Calculated properties

AlSb (F-43m) with Se on 6.25% of the Sb sites (1.1×10²¹ cm⁻³) (periodic array of neutral dopants, at the undoped r2SCAN+rVV10 lattice, no spin-orbit coupling) was studied in r2SCAN (remark: the same calculation in HSE06 missed its lab check), where its theoretical change in E_g with doping (host-like valence edge to host-like conduction edge) equals -0.039 eV.
ruthenium silicide (RuSi) (space group Pm-3m) ((100) biaxial tension, equal in-plane strains, zero out-of-plane normal stress) was studied in r2SCAN, where its relative volume change at 0.8% biaxial strain equals 1.2 %, its relative volume change at 2% biaxial strain equals 3.0 %, its relative volume change at 4% biaxial strain equals 6.2 % and its relative volume change at 6% biaxial strain equals 9.5 %.
thermal ALD, film: Mo5Si3, starting surface: Mo5Si3(110), Si-terminated, pulse sequence: MoCl5, SiH3Cl (doses: 10 Pa for 2 s then 100 Pa for 10 s, with 5 s purges) was studied in a mean-field microkinetic model on r2SCAN+rVV10//rev-vdW-DF2 (worse than guessing on published processes) (remark: this model missed its lab check; some by-products' volatility is assumed; no growth of Mo5Si3; that may be false, as this functional puts deposition too far uphill; the amount may depend on the film's assumed reach), where its net growth per cycle (GPC) of Mo at 300 °C equals 0.00 atoms/nm², its net growth per cycle (GPC) of Si at 300 °C equals 0.00 atoms/nm², its net growth per cycle (GPC) of Mo at 400 °C equals 0.00 atoms/nm² and its net growth per cycle (GPC) of Si at 400 °C equals 0.00 atoms/nm².
A gain peak (mostly the C-H stretch of CH bonded to two C and Ir) in the infrared difference spectrum (after less before, reacting groups only, field normal to the surface, 20 cm-1 line width) of the step O-H* + Ir(EtCp)(cod) → O-Ir(cod)* + EtCpH (cod = 1,5-cyclooctadiene) on alpha-cristobalite SiO2 (101) surface carrying 4.9 × 10¹⁴ single silanols/cm² (1.6 nm² supercell) was studied in r2SCAN+rVV10 (remark: not checked against measurements; the product may have lower forms), where its ΔI_IR gained per cell (equal-height single line) equals 16 km/mol.
One H2 molecule in Si52N56H16 model of Si-rich a-SiN:H with 13% hydrogen content (at the minimum-energy site of one simulation cell, centre 2.48 Å from the closest atom of the guest-free glass, closest contact H···H = 2.20 Å) was studied in r2SCAN on r2SCAN+rVV10 geometries (remark: not checked against measurements; the glass is a bond-switching model), where its incorporation energy E_inc (free-gas reference, negative means bound) equals -0.02 eV.
the wet-etch step in which aqueous OH⁻ breaks the Si-O bond of the SiO2 cluster model SiF3-OSiH3 (without additional explicit water molecules, etchant 1 mol L⁻¹, associative route) was studied in r2SCAN-D4/SMD//B3LYP-D4 (remark: this method missed its lab check; no saddle was found, so a constrained structure stands in for it; with so few waters the separated reactants lie too high, so the etchant seems too reactive), where its first transition-state free energy referenced to the reactants at infinite separation (silicon–oxygen bond formation, 25 °C) equals 14.8 kJ/mol.
Within r2SCAN, interstitial O next to interstitial O in hexagonal La2O3 (space group P-3m1) (charge -2, at a 6-fold site of O, C1 symmetry, local vibrational mode: the 4th highest of 6) (remark: may lie within the host's longitudinal optical band) is found to have a share of the mode's kinetic energy (on an O 2.65 Å from the defect's O, the 4th highest in share of 4 such) of 0.03.
A Zn atom (bonded to 4 O; 2.62 Å from the defect) at an O vacancy with one H 3.3 Å away (charge -1; as H on metal; the missing O was bonded to 2 In and 2 Zn; the metals nearest to the vacant site are In at 1.6 Å, Zn at 1.8 Å, Zn at 2.0 Å, Zn at 2.3 Å and Zn at 3.6 Å) in amorphous In-Ga-Zn-O (In:Ga:Zn = 5:1:6) was studied in LAK on r2SCAN geometries (remark: such values missed their lab check; a learned potential made the glass; it may ionize in a larger cell; metals trap two of the electrons, and in HSE06 such forms are almost never as stable as charge +1), where its zinc-67 quadrupolar coupling C_Q equals 23.5 MHz.